Computed values

Task: estimate the vdW-DF3-opt1 result for the (010) face of monoclinic CoPS (cobalt phosphosulfide) (P21/c, monoclinic) (13.4 Å thin film) (remark: doubtful: the gap is so narrow that the bands may be crossed or inverted).
Answer: calculated lowest direct band-gap energy E_dir 0.161 eV

Q: What does HSE give for the (010) orthorhombic ordered Hg0.5Zn0.5S surface (Pmn21, orthorhombic) (8.0 Å thin film)?
A: The calculated lowest direct band-gap energy E_dir is 2.324 eV.

Task: estimate the LDA result for a free-standing 2D crystal of trigonal IrSF (P3m1, trigonal) (4L) (remark: doubtful: the gap is so narrow that the bands may be crossed or inverted).
Answer: calculated lowest direct band-gap energy E_dir 0.486 eV

Q: What does r²SCAN give for the (010) monoclinic In2AlP3 surface (Cm, monoclinic) (6.1 Å thin film)?
A: The calculated lowest direct band-gap energy E_dir is 0.975 eV.

Q: What does HSE give for In5PAs3Sb (Imm2)?
A: The calculated lowest direct band-gap energy E_dir is 0.315 eV and the hole conductivity effective mass (directional harmonic mean) is 0.063 m0.

Task: estimate the HSE result for the (100) orthorhombic CsBi2F7 surface (Cmmm, orthorhombic) (14.5 Å thin film).
Answer: calculated lowest direct band-gap energy E_dir 4.818 eV

Task: estimate the r2SCAN+SOC result for a free-standing 2D crystal of monoclinic ordered WS1.5Te0.5 (C2/m, monoclinic) (4L).
Answer: calculated lowest direct band-gap energy E_dir 1.309 eV

Q: What does GW (G0W0@r2SCAN) give for rhombohedral LiN3 (lithium azide) (R-3m, rhombohedral)?
A: The calculated lowest direct band-gap energy E_dir is 7.611 eV.

Task: estimate the LDA result for tetragonal PH4I (P4/nmm, tetragonal).
Answer: calculated lowest direct band-gap energy E_dir 3.694 eV

Task: estimate the BEEF-vdW result for the (010) surface of Ag2HgSnS3Te (Cm) (16.3 Å film).
Answer: calculated lowest direct band-gap energy E_dir 0.751 eV

Q: What does r2SCAN+D4 give for the (11-20) rhombohedral RbLaS2 surface (R-3m, rhombohedral) (4.3 Å thin film)?
A: The calculated lowest direct band-gap energy E_dir is 3.419 eV.

Task: estimate the GGA-PBEsol result for orthorhombic ordered In0.2Al0.8P0.8As0.2 (Imm2, orthorhombic).
Answer: calculated lowest direct band-gap energy E_dir 1.182 eV

Q: What does N12-SX give for PtSbAs (P213)?
A: The calculated lowest direct band-gap energy E_dir is 0.986 eV and the hole conductivity effective mass (directional harmonic mean) is 0.175 m0.

Q: What does r²SCAN give for tetragonal ordered BeSn0.5Ge0.5P2 (I-4, tetragonal)?
A: The calculated lowest direct band-gap energy E_dir is 1.468 eV.

Task: estimate the HISS result for Sr2CN2F2 (P-3m1).
Answer: calculated lowest direct band-gap energy E_dir 5.553 eV

Q: What does HSE06+D3 give for a free-standing 2D crystal of hexagonal NiO2 (nickel dioxide) (P63mc, hexagonal) (1L)?
A: The calculated lowest direct band-gap energy E_dir is 3.255 eV.